Calculated properties

Within r2SCAN, the Ti$_{2}$MnFe(110) surface in P4/mmm (6.2 Å slab) (remark: doubtful) is found to have a surface energy σ of 2.10 J m⁻².
the Na$_{2}$CN$_{2}$(010) surface in C2/m (9.9 Å slab) was studied in HSE06, where its ionisation energy equals 5.03 eV.
A neutral vacancy on the Co sublattice (V$_{Co}$) (site 1 of 2) in RuCo$_{2}$CuAl$_{4}$ in P4/mmm (calculated in a cell of 32 atoms) was studied in PBEsol, where its DOS near E$_{F}$ (about ±0.4 eV) equals 0.356 states/eV per atom.
Within N12, the (010) surface of CaMg5Se6 in C2/m (5.9 Å film) is found to have a work function of 4.33 eV.